Calculated properties

Task: estimate the PBEsol with a finer k-mesh on r2SCAN+rVV10 geometries result for the short-circuited Ir/o-Hf$_{0.5}$Zr$_{0.5}$O$_2$/Ir heterostructure (polar Pca2_1 phase, all layers (111)-oriented) (6 cation planes thick, ordered alloy, fcc Ir strained to fit the film, abrupt single-domain model, polarization counted from cubic fluorite, with 1/2 O removed and 1/2 F added for each outermost cation at its top interface, polarized away from the top interface) (remark: not checked against measurements; includes any change in the interface's reconstruction).
Answer: energy change from the stoichiometric interface (relative to O2 and F2 at 0 K, uncorrected) -0.39 eV per O replaced

Task: estimate the PBEsol on HSE06 geometries result for a lithium–aluminum defect pair (Li$_{i}$–Al$_{Hf}$) in baddeleyite-type hafnium oxide (charge +1, spin 1/2, about C1 symmetry, nucleus: O with 3 Hf at 2.05 to 2.12 Å, 4.93 Å from the atom with the most spin) (remark: the sign means little, as η is near 1).
Answer: quadrupole coupling eQVzz/h of ¹⁷O -0.46 MHz

Task: estimate the r²SCAN result for a hydrogen–tungsten defect pair (H$_{i}$–W$_{Hf}$) in HfZrO$_4$ (HZO) [#7] (net spin moment: 2 μB for charge +1, 1 μB for charge 0, metastable defect configuration for charge +1) (remark: a lower electronic state was found; one vibration describes it poorly; the host also self-traps holes; such barriers missed their lab check, and real ones can be far lower).
Answer: classical capture barrier from the configuration-coordinate curves (hole capture at charge 0) 0.00 eV

Q: What does HSE06 on r2SCAN+rVV10 geometries give for a bilayer of α-In2Se3-type Al2Se3 (fourfold side down) in AbBcA BcCaB stacking (stacking listed bottom to top, anions in uppercase) (remark: not checked against measurements)?
A: The valence band maximum relative to the vacuum above (at 0.24 of the way from Γ to M) is -7.110 eV, the share of the valence band maximum on layer 1 from the bottom is 0.00 %, the share of the valence band maximum on layer 2 from the bottom is 100 %, the conduction band minimum relative to the vacuum above (at M) is -6.652 eV, the share of the conduction band minimum on layer 1 from the bottom is 99 % and the share of the conduction band minimum on layer 2 from the bottom is 1 %.

Task: estimate the r2SCAN+rVV10 result for the reaction Ga(C2H5)3(g) + H* → Ga(C2H5)2* + C2H6(g) (exchange with a surface group; the molecule's C atom bonds to the surface group's H atom, and the rest of the molecule stays on the surface) at a surface P atom on H-terminated GaP(001)-(2×2) (one H per dimer, 1.18 nm² cell) (remark: not checked against measurements; includes a rearrangement after desorption).
Answer: overall barrier (largest rise from any state to a later one, desorption included) 0.84 eV

Task: estimate the PBEsol + Landauer transport result for Co replacing Si at a (011) twin boundary in NiSi (MnP-type) (segregant areal density 1.51 nm^-2) (remark: the same calculation in r2SCAN missed its lab check on pure metals' clean boundaries; the solute hardly binds there; the solute's site lies off the boundary plane; what a magnetic solute adds depends strongly on the functional; may not be converged).
Answer: specific resistance of one spin channel alone (spin up) 4.73 fΩ m² and specific resistance of one spin channel alone (spin down) 4.39 fΩ m²

Task: estimate the r2SCAN+rVV10 result for the band of the rock of CH3 bonded to Mg and Si (mixed with the rock of CH3 bonded to Si; the lower in wavenumber of 2 such; 2 modes per cell) at the reacting site after the step SiMe3(NMe2) → SiMe3* + NMe2* on bare MgO(100) (1.4 nm² per periodic cell) (remark: such values missed their lab check in r2SCAN+rVV10; the product may have lower forms).
Answer: harmonic wavenumber of the band's lowest mode 689 cm-1 and harmonic wavenumber of the band's highest mode 723 cm-1

Q: What does HSE06+D3(BJ) give for the (V_O + N) complex near the interface of an amorphous Al$_2$O$_3$ layer on SnO(001) (1.1 Å deep in a-Al$_2$O$_3$, measured from interface 1) (remark: one site in one model; shallow levels aren't counted)?
A: The stable charge across the gap of SnO is -1 e.